RbLiZrTe$_{3}$ (P2$_{1}$/m) / r²SCAN+rVV10 / electron DOS effective mass 2.2 m₀ / N$_{C}$ (300 K) 8.1e+19 cm⁻³ / spacing of the two lowest CBs 0.18 eV / m$_{h}$* 0.54 m₀ / valence-band density-of-states effective mass 1.6 m₀ / effective density of states at the valence band edge at 300 K 4.9e+19 cm⁻³
La3PtSe2 (Immm) / r²SCAN+rVV10 / N(E$_{F}$) including spin-orbit coupling 0.78 per eV per atom
CrFe5Al6 (Cmmm) / r2SCAN / d(log moment)/d(log volume) 1.32 / bulk modulus of elasticity 121 GPa
Ba2AgP (R3m) / r²SCAN+SOC / valence-band spin splitting 18 meV / conduction band spin-splitting energy 0.00 meV / coefficient α of the linear-in-k spin splitting in the conduction band 0.14 eV Å
Na3LiPu2Se6 (C2/m) / r²SCAN+rVV10 / main component V$_{zz}$ of the EFG tensor at Li 0.02 ×10²¹ V/m² / η$_{Q}$(Li) 0.34 / magnitude of the Li quadrupole coupling constant 0.019 MHz / Li NQR frequency ν$_{NQR}$ (highest line) 0.010 MHz
C$_{14}$H$_{16}$N$_{2}$NiO$_{6}$ (P2$_{1}$/c) / HSE06 / calculated lowest direct bandgap 4.22 eV
C$_{16}$H$_{14}$Cu$_{2}$I$_{2}$N$_{4}$S$_{2}$ (P2$_{1}$/c) / r²SCAN+SOC / valence-band spin splitting 0.00 meV / coefficient α of the SOC-induced valence-band spin splitting 0.00 eV Å / conduction band spin-splitting energy 0.00 meV / coefficient α of the linear-in-k spin splitting in the conduction band 0.00 eV Å
LuICl2 (C2/m) / r²SCAN+rVV10 shifted to the HSE06 gap / principal index of refraction at λ = 589 nm with vibration direction 38° from c 1.87 / principal refractive index at 589 nm (49° from a) 1.96 / refractive index n$_{b}$ at 589 nm 1.98
LaRhN (P42/mmc) / r2SCAN / Rh–N nearest-neighbor distance 1.92 Å / La–N nearest-neighbor distance 2.66 Å
Ge$_{3}$Te$_{2}$Se (P$\bar{3}$m1) / r²SCAN+rVV10 / splitting of the top two valence bands 1.14 eV
Y$_{6}$NiGe$_{2}$ (P$\bar{6}$2m) / r2SCAN / μ_Ni 0.16 μ_B / μ_Ge -0.07 μ_B
Rb3AuF8 (P63mc) / r2SCAN / Au–F nearest-neighbor distance 1.92 Å / Rb–F nearest-neighbor distance 2.56 Å
Cr$_{4}$GaAl (P4/mmm) / r2SCAN / magnetic moment per atom 0.0 μ_B/atom
BaGaSbS$_{4}$ (P2$_{1}$/m) / r²SCAN+rVV10 / shear modulus G 9.4 GPa / modulus of elasticity 24.5 GPa / Poisson ratio (ν) 0.30 / volumetric mass density 4.04 g/cm^3 / bulk modulus of elasticity 14.4 GPa / universal anisotropic index 18
C$_{13}$H$_{12}$ClNO$_{2}$ (P$\bar{1}$) / r²SCAN+rVV10 / ΔE$_{f}$ -0.2 eV atom⁻¹
KBaCoH6 (F-43m) / r2SCAN / electron DOS effective mass 2.5 m₀ / N$_{C}$ (300 K) 9.8e+19 cm⁻³ / spacing of the two lowest CBs 1.90 eV / m$_{h}$* 50 m₀ / valence-band density-of-states effective mass 47 m₀ / effective density of states at the valence band edge at 300 K 8.2e+21 cm⁻³
Ag$_{5}$Au$_{2}$Zn (Pbam) / r2SCAN / average volume of silver atoms by Bader partitioning 16.4 Å^3 / average volume of gold atoms by Bader partitioning 20.1 Å^3 / average volume of zinc atoms by Bader partitioning 12.8 Å^3
NiAuIn2 (P-3m1) / r2SCAN / interband part of Im ε(ω) at a photon energy of 3 eV 11 / interband part of Im ε(ω) at a photon energy of 5 eV 4.0
BaLaCuTe$_{3}$ (Cmcm) / r²SCAN+rVV10 / bandgap pressure coefficient α$_{P}$ -43.5 meV/GPa / calculated band gap volume deformation potential 1.63 eV / calculated derivative of the smallest direct gap with respect to ln V 0.46 eV / bulk modulus of elasticity 37.4 GPa
BaCa2BiAs (P4mm) / r²SCAN+rVV10 / main component V$_{zz}$ of the EFG tensor at As 5.11 ×10²¹ V/m² / η$_{Q}$(As) 0.00 / magnitude of the As quadrupole coupling constant 38.4 MHz / As NQR frequency ν$_{NQR}$ (highest line) 19.2 MHz
Fe$_{6}$CoRu (R$\bar{3}$m) / r2SCAN / interband part of Im ε(ω) at a photon energy of 3 eV 17 / interband part of Im ε(ω) at a photon energy of 5 eV 6.8
SrNiZrS$_{3}$ (Cmcm) / r2SCAN / average volume per atom 19 Å^3/atom
Co$_{3}$FeS$_{8}$ (R$\bar{3}$) / r2SCAN / main component V$_{zz}$ of the EFG tensor at Co -2.14 ×10²¹ V/m² / η$_{Q}$(Co) 0.15 / magnitude of the Co quadrupole coupling constant 21.7 MHz / Co NQR frequency ν$_{NQR}$ (highest line) 4.64 MHz / main component V$_{zz}$ of the EFG tensor at Fe -1.84 ×10²¹ V/m² / η$_{Q}$(Fe) 0.00
Ba$_{7}$PSe$_{5}$ (Cmcm) / r²SCAN+rVV10 / average volume per atom 37 Å^3/atom